Computed values

NpSrRa2O6 (P2_1/c) by r2SCAN -> effective mass of electrons at an angle of 12° to the crystallographic c axis 37 m0, electron effective mass along b 37 m0
MgVRhIr (F-43m) by r2SCAN -> ε_2^inter(0.5 eV) 75, ε_2^inter(0.75 eV) 42, ε_2^inter(1 eV) 42, ε_2^inter(1.25 eV) 35, ε_2^inter(1.5 eV) 34, ε_2^inter(2 eV) 24
PdMgF6 (P-31c) by r2SCAN -> electric field gradient V_zz at Mg -0.43 ×10²¹ V/m², η_Q(Mg) 0.00, unsigned quadrupole coupling constant (QCC) of Mg 2.06 MHz, highest Mg NQR frequency 0.618 MHz, electric field gradient V_zz at F 22.5 ×10²¹ V/m², η_Q(F) 0.14
ScGe (I41/amd) by r2SCAN -> formation enthalpy -0.87 eV per atom
MoNiIr (P21/m) by r2SCAN -> Mo-4d N(E_F) per eV per Mo atom 0.66, Ni-3d N(E_F) per eV per Ni atom 0.66, Ir-5d N(E_F) per eV per Ir atom 0.69
ScMnSb2 (P4/nmm) by r2SCAN -> mean Sc Bader volume 12.7 Å³, mean Mn Bader volume 15.7 Å³, mean Sb Bader volume 30.5 Å³
AuAg2Ba3 (Cmmm) by r2SCAN -> average volume per atom 33.2 Å3/atom
GeOSe (C2) by r2SCAN+rVV10 shifted to the HSE06 gap -> direct absorption onset at α = 1 μm⁻¹ 3.14 eV, calculated onset–gap separation (E_onset − E_gap) 0.52 eV, direct absorption onset at α = 10 μm⁻¹ 3.77 eV, α_direct at λ = 589 nm 0.00 per μm, photovoltaic efficiency limit of a 0.5 μm film from direct optical transitions 3.0 %
CaYIr2Ge4 (Immm) by r2SCAN -> Ca-3d N(E_F) per eV per Ca atom 0.18, Y-4d N(E_F) per eV per Y atom 0.41, Ir-5d N(E_F) per eV per Ir atom 0.34, Ge-4s N(E_F) per eV per Ge atom 0.025, Ge-4p N(E_F) per eV per Ge atom 0.23
MoZrGe (Pnma) by r2SCAN -> average volume per atom 17.5 Å3/atom
Am3Ba4NaO12 (Im-3m) by r2SCAN -> maximum sphere-projected spin moment 3.76 μ_B
PuInCs2Cl6 (P2_1/c) by r2SCAN+U -> energy above the hull (EAH) 12 meV/atom, calculated density 3.79 g/cc
ScHfAu (C2/m) by r2SCAN -> 3d-projected electron count per Sc site in the occupied bands 1.8, occupied Sc 3d band centre relative to E_F -1.96 eV, 5d-projected electron count per Hf site in the occupied bands 3.2, occupied Hf 5d band centre relative to E_F -1.80 eV, 5d-projected electron count per Au site in the occupied bands 9.5, occupied Au 5d band centre relative to E_F -5.35 eV
NaU(SO4)2·H2O (P3_221) by r2SCAN+U -> energy above the hull (EAH) 14 meV/atom, calculated density 4.21 g/cc
Al2NbZr (P4/mmm) by r2SCAN -> hyperbolic bandwidth 0.00 eV, avg. Im ε_inter for λ from 800 to 2500 nm 32
Au2CuPS4 (P1) by r2SCAN -> elastic stiffness C44 27.2 GPa, elastic stiffness C55 24.4 GPa, elastic stiffness C66 18.0 GPa, elastic stiffness C14 2.2 GPa, elastic stiffness C15 4.4 GPa, elastic stiffness C16 7.5 GPa